Calculated properties

| compound | space group | system | functional | remark | surface energy [J/m²] | observed |
|---|---|---|---|---|---|---|
| 2H-silver(10-11) surface | - | 4.4 Å thick film | SCC-DFTB (tight binding) | - | 1.1 | Ag (Fm-3m): mean surface energy = 1.14 J/m² (crystal-vapor) |
| Nb4GeSe8 | F-43m | (001) surface, 5.2 Å film | PET-OMat-S (machine-learned potential) | - | 0.2 | - |
| Co<sub>2</sub>RuTa(1 0 0) surface | I4/mmm | 7.4 Å thick film | DFT-HSE06 | doubtful: it includes the strain energy of another functional's geometry | 3.2 | - |
| ordered In<sub>0.2</sub>Ga<sub>0.2</sub>Al<sub>0.6</sub>P(0 1 0) surface | Imm2 | 7.8 Å thick film | DFT-HSE06 | - | 0.9 | - |
| ordered Mg<sub>0.5</sub>Cd<sub>0.25</sub>Hg<sub>0.25</sub>Se(0 1 0) surface | Cm | 10.7 Å thick film | DFT-r2SCAN | - | 0.4 | - |
| Cu<sub>4</sub>Pt<sub>3</sub>(0 0 1) surface | I4/mmm | 12.1 Å thick film | r2SCAN+SOC | doubtful: it includes the strain energy of another functional's geometry | 2.0 | - |
| CuAgSr(11-20) surface | P-6m2 | 11.2 Å thick film | DFT-PBEsol | - | 0.9 | - |
| PtIrSi(1 1 0) surface | F-43m | 11.9 Å thick film | PET-OMAD-S (machine-learned potential) | - | 2.3 | - |
| ilmenite-type zinc metastannate(10-11) surface | - | 13.1 Å thick film | DFT-r2SCAN | - | 1.9 | - |
| NbAgRb<sub>2</sub>S<sub>4</sub>(0 1 0) surface | Fddd | 13.5 Å thick film | DFT-PBEsol | - | 0.2 | - |
| Co<sub>5</sub>Cr(1 0 0) surface | C2/m | 11.0 Å thick film | MACE-MPA-0 (machine-learned potential) | - | 2.6 | - |
| Cu<sub>3</sub>Pt(1 0 0) surface | I4/mmm | 5.6 Å thick film | r2SCAN+SOC | - | 1.9 | - |
| Zn<sub>6</sub>Cu<sub>2</sub>Mn(0 1 0) surface | C2/m | 7.6 Å thick film | vdW-DF-cx | not the ground state; doubtful: it includes the strain energy of another functional's geometry | 1.9 | - |
| lead diselenide(1 1 0) surface | Pa-3 | 7.6 Å thick film | DFT-PBEsol | - | 0.3 | - |
| KAsSeO<sub>6</sub>(11-20) surface | P312 | 4.8 Å thick film | SevenNet-0 (machine-learned potential) | - | 0.3 | - |
| MoTi<sub>4</sub>HfN<sub>6</sub>(1 0 0) surface | C2/m | 9.1 Å thick film | SOGGA | doubtful: it includes the strain energy of another functional's geometry | 2.7 | - |
| VInSe<sub>2</sub>(11-20) surface | P-6m2 | 9.8 Å thick film | DFT-PBEsol | - | 0.9 | - |
| Ni<sub>2</sub>Ge<sub>3</sub>O<sub>8</sub>(1 1 0) surface | C2/m | 9.8 Å thick film | r2SCAN+rVV10 | - | 1.6 | - |
| VW8 | I4/mmm | (100) surface, 14.1 Å film | DFT-PBEsol | - | 4.3 | - |
| Au<sub>2</sub>Pd<sub>5</sub>Te(1 0 0) surface | I4/mmm | 8.1 Å thick film | DFT-PBEsol | - | 1.3 | - |
| SnTi<sub>4</sub>C<sub>2</sub>Se(11-20) surface | P-6m2 | 4.8 Å thick film | DFT-HSE06 | doubtful: it includes the strain energy of another functional's geometry | 2.0 | - |
| Sn<sub>2</sub>In<sub>3</sub>RhSc<sub>3</sub>(10-10) surface | P-62m | 12.7 Å thick film | PET-OMAD-S (machine-learned potential) | - | 0.9 | - |
| Sn<sub>4</sub>Co<sub>3</sub>(10-11) surface | R-3m | 10.3 Å thick film | DFT-PBEsol | - | 1.2 | - |
| Zn<sub>2</sub>Pd<sub>3</sub>Nb(1 1 0) surface | P4/mmm | 4.0 Å thick film | DFT-PBEsol | - | 1.9 | - |